Simulation summary

formula & space group & system & method & density of states within about 0.2 eV of the Fermi level [states/eV per atom] \\
\hline
Zr$_2$Co$_2$Au intermetallic & P4/mbm, #127 & (100) face, film thickness 10.3 Å & HSE03 & 0.881 \\
yttrium bismuth telluride Y$_2$BiTe & R$\bar{3}$m, #166 & (11$\bar{2}$0) face, film thickness 10.9 Å & r2SCAN & 0.526 \\